{"formula": "Cs2SnCl3Br", "sg": "I4mm", "xc": "PBEsol+D3", "harmonic mean of the directional hole effective masses [m_0]": 0.225}